DFT results

| Compound | Space group | Functional | Remark | Energy of formation [eV/atom] |
|---|---|---|---|---|
| intermetallic VWPd₄ | P4/mmm, no. 123 | hybrid DFT (HSE06) | doubtful: it includes the strain energy of another functional's geometry | -0.2 |